Within r2SCAN ΔSCF on r2SCAN+rVV10 geometries, a surface N atom (bonded to H and Si, and to Hf of the adsorbate; donating an H bond to N; 0.1 Å above the adsorbate-free surface's top heavy atom) beside the adsorbed product of the step N-H* + HfCp(NMe2)3 → N-Hf(C5H5)(NMe2)2* + HNMe2 on β-Si3N4(0001) with 6.0 NH2 and 6.0 NH per nm² (coverage 0.67 per nm²) (remark: its lab check passed, but had no case like this; the product may have lower forms) is found to have a N 1s core-electron binding energy (CEBE) from the adsorbate-free substrate's vacuum level on a scale anchored to one measured line of 400.59 eV, a nitrogen 1s core-electron binding energy shift (ΔCEBE) from the same level in the substrate of 0.17 eV, a N 1s initial-state shift vs. the substrate line of 0.23 eV and a relaxation contribution to the N 1s chemical shift with respect to the substrate peak of -0.06 eV.

Within r2SCAN ΔSCF on r2SCAN+rVV10 geometries, an N atom (in C2H6N; bonded to 2 C, and to Si of the surface) of reacted Sn(NMe2)4 (split into C7H21N3Sn (with CH3 from the slab, with no bond to the surface) and C2H6N (on Si)) on α-cristobalite SiO2(101) with 4.9 Si-CH3 per nm² (coverage 0.61 per nm²) (remark: its lab check passed, but had no case like this; other products may be lower) is found to have a N 1s core-electron binding energy (CEBE) from the adsorbate-free substrate's vacuum level on a scale anchored to one measured line of 403.13 eV.